Computed values

Q: What does LAK on r²SCAN geometries give for an In atom (bonded to 6 O; 3.55 Å from the defect) at interstitial H (charge -1; as H on metal; nearest metals Ga at 1.6 Å, In at 2.3 Å, In at 2.9 Å, In at 3.5 Å and In at 3.6 Å) in amorphous indium-gallium oxide (2:1 In:Ga) (remark: such values missed their lab check, which had only other elements; a learned potential made the glass; usually not the lowest form at this charge; includes a lasting rearrangement of the glass; the sign means little, as η is near 1)?
A: The ¹¹⁵In NMR quadrupolar coupling parameter C_Q is -194 MHz.

Task: estimate the r²SCAN+rVV10 result for the reaction C=C + HBr → C(Br)-CH of one molecule with one C=C bond in a-C:H with 36 at.% H (modeled as C$_{96}$H$_{54}$) (at one 1.37 Å bond picked for a low product, with the attacked C bonded to 1 H and 2 C, and the double bond's other C to 3 C at angles of 108° and 127° to the bond) (remark: the glass is a bond-switching model).
Answer: zero-point vibrational energy correction to the reaction energy (isolated molecule and bare glass as reactants) 0.20 eV

Task: estimate the r²SCAN+rVV10 result for a substrate-free HfO$_2$ film with a thickness of 2 cation layers, cut parallel to the (111) plane of the polar Pca21 crystal (polar axis [001], F-substituted surfaces, 4 O per 45 Å² on each face exchanged for 2 F apiece) (remark: not checked against measurements; includes the effect of the field from its faces' net charge; it may have no barrier to the lower form; only metastable).
Answer: excess stress per surface in the direction of the 7.11 Å cell edge (positive values tensile) -2.51 N/m, excess stress per surface transverse to the 7.11 Å cell edge (positive values tensile) -1.20 N/m and unsigned excess shear stress τ per film face along the cell's 7.11 Å side 0.39 N/m

Q: What does DFT-r2SCAN give for a nearest-neighbor B$_{\mathrm{Ga}}$–Be$_{\mathrm{i}}$ pair in α-gallium nitride (charge 0, C1 but nearly Cs symmetry, local vibrational mode: the 5th highest of 13, shared by the defect's Be and B)?
A: The fraction of the mode's kinetic energy localized on the defect's Be atom is 0.49, the squared amplitude of the normalised mass-weighted eigenvector on one N atom at a distance of 1.65 Å from the defect Be is 0.25, the fraction of the mode's kinetic energy localized on the defect's B atom is 0.15 and the inclination to the c axis of the motion of the beryllium atom in the defect is 11 °.

Task: estimate the result of a collision-limit estimate on ωB97M-V//PBE0-D3(BJ) for the gas-phase reaction Cu(C5Me5)2 → Cu(C5Me5) + C5Me5 (remark: not checked against measurements; the functionals disagree widely).
Answer: upper-limit estimate of log10(k$_∞$ / s⁻¹) at T = 200 °C -3.6, upper-limit estimate of log10(k$_∞$ / s⁻¹) at T = 300 °C 0.4 and upper-limit estimate of log10(k$_∞$ / s⁻¹) at T = 400 °C 3.2

Q: What does r²SCAN+rVV10 give for a C atom (in C6H7; bonded to H and 2 C, and to Al of the surface; one of 4 alike) of reacted Pt(MeCp)Me3 (split into C3H9Pt (on Al) and C6H7 (on Al)) on bare Al(111) surface (surface coverage 0.91 nm⁻²) (remark: other products may be lower)?
A: The length of the C–H bond is 1.08 angstrom, the shortest C-C bond distance is 1.41 angstrom, the C-C bond length (max) is 1.42 angstrom, the length of the C-Al bond to the substrate is 2.30 angstrom and the perpendicular height above the outermost heavy atom of the adsorbate-free substrate is 3.7 angstrom.

Q: What does HISS give for a Si₂Ge≡Ge• centre near the SiO$_2$/relaxed Si$_{0.5}$Ge$_{0.5}$(001) interface (0.5 Å into the Si0.5Ge0.5 from interface 2, total charge +1, reaction: Ge-H + H in a bond of the channel → bare Ge + H2) (remark: one path at one site in one model; the same calculation in HSE06 missed its lab check)?
A: The transition state energy (E$_{TS}$) with respect to the isolated neutral DB, gaseous H$_2$ and a hole at the Si$_{0.5}$Ge$_{0.5}$ valence band edge is 1.12 eV and the final-state energy relative to the isolated neutral dangling bond, gas-phase H$_2$ and a hole at the Si$_{0.5}$Ge$_{0.5}$ VBM is 0.28 eV.

Q: What does r²SCAN with a full core hole give for an O atom (neighbours Ga at 1.85 Å (which has 4 O), Ga at 1.99 Å (5 O), In at 2.23 Å (6 O), In at 2.47 Å (5 O); 3.33 Å from the defect) at an O vacancy (charge +2; the missing O was bonded to 2 Ga and 1 Zn; nearest metals Zn at 2.3 Å, Ga at 2.5 Å, Ga at 2.7 Å, In at 3.3 Å and Ga at 3.8 Å) in low-density a-InGaZnO$_4$ (ρ = 5.24 g/cm³) (remark: such values missed their lab check; a learned potential made the glass; includes a lasting rearrangement of the glass)?
A: The O K-edge NEXAFS onset shift referenced to the same atom without the defect is -0.38 eV and the centre-of-gravity shift of the O K-edge absorption spectrum with respect to the same atom in the defect-free cell is 0.35 eV.

Task: estimate the RPBE//rev-vdW-DF2 result for H abstraction from Si$_2$H$_6$* forming SiH$_3$SiH$_2$* and H* on Rh(211) functionalized with 1.7 acac per nm² (1.78 nm² cell, acac: acetylacetonate) (remark: not checked against measurements; it may split as it lands).
Answer: reaction energy relative to isolated adsorbed species, without coadsorbate interactions -1.61 eV

Task: estimate the DFT-r2SCAN result for an O atom (bonded to 4 In; 3.04 Å from the defect) at an O vacancy holding one H (charge +1; as H on metal; the missing O was bonded to 4 In; nearest metals In at 2.1 Å, In at 2.1 Å, In at 2.4 Å, In at 2.5 Å and In at 3.5 Å) in amorphous In2O3 (remark: not checked against measurements; a learned potential made the glass; without the cell's charged background, about 0.2 eV higher per unit of positive charge; with the core hole its sign may differ).
Answer: initial-state ΔBE(O 1s) vs. the O mean in the defect-free film 0.71 eV and O 1s binding energy shift in the initial-state approximation, relative to the same atom without the defect 0.08 eV

Q: What does DD-PBE0 on HSE06 geometries give for Mg on Si's site next to Sn on Si's site in α-quartz SiO2 in P3221 (charge -1, spin 1/2, about C1 symmetry, nucleus: Si with 4 O at 1.60 to 1.62 Å, 4.62 Å from the atom with the most spin) (remark: HSE06, which gave the structure, may spread the hole too far; the isotropic part lacks core polarization)?
A: The isotropic ²⁹Si hyperfine parameter A$_{iso}$ is 1.01 MHz and the ²⁹Si anisotropic hyperfine parameter b (with A∥ = a + 2b) is -0.08 MHz.

Task: estimate the r²SCAN + a Boltzmann size-effect model result for LuAlSi (lutetium aluminum silicide) in Cmcm, No. 63 (single-crystalline, (001) top surface, I ∥ [100], specularity parameter p = 0 at all surfaces) (remark: not checked against measurements; its bulk resistivity comes from a calculation that missed its lab check).
Answer: ρ$_{film}$ (5 nm, 295 K) 20.3 μΩ·cm, ρ$_{film}$ (10 nm, 295 K) 15.7 μΩ·cm and ρ$_{film}$ (20 nm, 295 K) 13.1 μΩ·cm